DFT results

InGa3AlP5 (space group Imm2) by DFT-PBEsol → atomic volume 21.2 Å^3/atom
W<sub>2</sub>VS<sub>5</sub>Te (space group No. 8) by LAK (remark: doubtful: it includes the strain energy of another functional's geometry) → ΔH<sub>f</sub> -0.74 eV/atom